DFT results

With DFT-PBEsol, we obtain for Cu<sub>4</sub>Nb<sub>5</sub>Si<sub>4</sub> [I4/m] (r2SCAN structure) a product ρλ of resistivity and mean free path (constant mean free path, along a) of 30.7 ×10⁻¹⁶ Ω m², a product ρλ of resistivity and mean free path (constant mean free path, along c) of 23.1 ×10⁻¹⁶ Ω m² and a product ρλ of resistivity and mean free path (constant mean free path, from the conductivity's mean over directions) of 27.7 ×10⁻¹⁶ Ω m².

With LAK + Boltzmann transport with a constant relaxation time, we obtain for CdSrGe [Pnma] (r2SCAN structure, axes b < a < c) (remark: the same calculation in r2SCAN missed its lab check on Hall coefficients for a constant mean free path; its Fermi surface is small, so slight doping could change this greatly; the mean Hall coefficient's sign depends on the scattering that is assumed) an ordinary weak-field Hall coefficient at 295 K (negative if electron-like) (field along a) of 143 ×10⁻¹⁰ m³/C, an ordinary weak-field Hall coefficient at 295 K (negative if electron-like) (field along b) of 113 ×10⁻¹⁰ m³/C, an ordinary weak-field Hall coefficient at 295 K (negative if electron-like) (field along c) of 198 ×10⁻¹⁰ m³/C and an ordinary weak-field Hall coefficient at 295 K (negative if electron-like) (averaged over directions) of 151 ×10⁻¹⁰ m³/C.

With DFT-r2SCAN, we obtain for interstitial oxygen at the Σ3 (112)[1-10] symmetric tilt grain boundary in RuAl with the CsCl structure (1.15 solute atoms per nm²) (remark: not checked against measurements) a segregation energy from the same sort of site in bulk RuAl (negative if bound) (most stable site) of -0.61 eV.

Calculations on wurtzite Al<sub>0.67</sub>Sc<sub>0.33</sub>N containing 12.5 at.% yttrium relative to total cations (stress-free, one quasi-random Al26Sc16Y6N48 cell, uniform polarization reversal through the layered hexagonal structure) with HSE06 on r2SCAN+rVV10 geometries (remark: not checked against measurements) yield a switching barrier of 90.0 meV per formula unit.

Calculations on gaseous MoBr3 (10 Pa in 100 Pa of N2) with unimolecular rate theory on CCSD(T)//PBE0-D3(BJ) (remark: the same calculation in ωB97M-V missed its lab check on main-group rates) yield a log10 of an upper bound on the total one-step unimolecular decomposition rate in s⁻¹ (100 °C) of -30.5, a log10 of an upper bound on the total one-step unimolecular decomposition rate in s⁻¹ (200 °C) of -21.5, a log10 of an upper bound on the total one-step unimolecular decomposition rate in s⁻¹ (300 °C) of -15.7 and a log10 of an upper bound on the total one-step unimolecular decomposition rate in s⁻¹ (400 °C) of -11.6.

Calculations on O solute at the bcc Mo Σ13 (510)[001] STGB (1.32 solute atoms per nm²) with DFT-PBEsol (remark: the same calculation in r2SCAN missed its lab check) yield a segregation energy from its most stable site in bulk Mo (negative if bound) (most stable site) of -2.52 eV.

With scalar-relativistic r2SCAN, we obtain for a pair of neutral Sn and Tl atoms in vacuum (lowest electronic state found, positive if the Tl end is positive) a dipole moment (1.5 Å apart) of 0.43 D, a dipole moment (1.6 Å apart) of 0.56 D, a dipole moment (1.8 Å apart) of 0.75 D, a dipole moment (2 Å apart) of 0.92 D, a dipole moment (2.2 Å apart) of 0.46 D and a dipole moment (2.4 Å apart) of 0.80 D.

With ωB97M-V/C-PCM//B3LYP-D4, we obtain for the aqueous cleavage of the Ge-H bond of GeH(GeH3)2-H (a cluster model of germanium) by two HF (3 further explicit waters, etchant at 1 mol/L, its parts already together, direct path with no adduct) (remark: this method missed its lab check) a Gibbs energy of the reactant complex relative to the separated reactants (25 °C) of 53.3 kJ/mol, a Gibbs energy of the transition state relative to the separated reactants (Ge-F forms, Ge-H breaks and 4 H transfers, 25 °C) of 153.7 kJ/mol and a Gibbs energy of the product complex relative to the separated reactants (25 °C) of 35.1 kJ/mol.